Al2PSb in Pmc2_1, -0.5% biaxial strain parallel to (001) by HSE06 → calculated energy gap 1.46 eV
MoCu3 in Pmmn by optPBE-vdW → volume 13.1 Å³ per atom
Zn6S2TeSe3 in P1, uniaxial strain ∥ [001]: +0.75% by HSE06 → calculated energy gap 2.42 eV
YbWO4 in Cmmm by PBEsol (remark: doubtful; without LO-TO splitting) → top zone-centre optical mode 776 cm⁻¹
InAlN2 in P3m1, uniaxial strain ∥ [1-100]: +1.6% by r²SCAN → lowest optical-branch frequency at the BZ center (negative for an imaginary mode) 151.3 cm⁻¹, Tr(κ_L)/3 at 300 K 84.10 W m-1 K-1, phonon thermal conductivity κ_ph in the plane normal to c at 300 K 91.81 W m-1 K-1, lattice contribution to the c-axis thermal conductivity at 300 K 68.68 W m-1 K-1, isotropic average of the lattice thermal conductivity tensor at 300 K in the absence of isotopic disorder 84.93 W m-1 K-1
AgNiO2 in C2/m by PBEsol → electronic DOS in a window of about ±0.4 eV centered on the Fermi energy 0.631 states/eV per atom, highest Γ-point phonon frequency of the simulation cell 535.6 cm⁻¹
BaV2As2O11 in R-3m, using the BaTa2As2O11 cell parameters by HSE06 → mean nearest-neighbor separation 1.813 angstrom, V-site bond length averaged over the 6 nearest neighbours 1.885 angstrom
WTa3 in Cmmm by r²SCAN (remark: without LO-TO splitting) → top zone-centre optical mode 174 cm⁻¹
CaMgGe in P6_3mc by PET-OMAD-S (machine-learned potential) → shear modulus (VRH average) 35.51 GPa, Hill-averaged Young's modulus 83.98 GPa, elastic stiffness constant C11 101.8 GPa, elastic stiffness constant C12 36.50 GPa, elastic stiffness constant C13 19.07 GPa, elastic stiffness constant C33 61.76 GPa
MoAg2 in R-3m by PBEsol → orientation-averaged ρλ product 6.919 10⁻¹⁶ Ω m², (ρλ)_ab 6.091 10⁻¹⁶ Ω m², ρλ along the c-axis 9.502 10⁻¹⁶ Ω m², Poisson's ratio (Hill) 0.404, polycrystalline longitudinal sound velocity 4.448 km s⁻¹, transverse acoustic velocity v_T in polycrystalline form 1.785 km s⁻¹
AgGaTe2 in I-42d by PBEsol → lowest optical-branch frequency at the BZ center (negative for an imaginary mode) 31.15 cm⁻¹
Cd2Mg3S3Se2 in R3m by LDA → volume 24.1 Å³ per atom
Al4TiO8 in C2/m by rigid-ion Morse (force field) → volume 9.8 Å³ per atom
Mo2TiSi3 in Amm2 by HSE06 (remark: without LO-TO splitting) → top zone-centre optical mode 409 cm⁻¹
Ba2TiPbO6 in Amm2 by DD-PBE0 → calculated energy gap 1.98 eV
Cu3Zn in Pmm2 by RPA@r2SCAN → E_f -0.06 eV atom⁻¹; vs expt.: Cu3Zn (phase not stated): formation enthalpy -0.0781 eV/atom (298 K)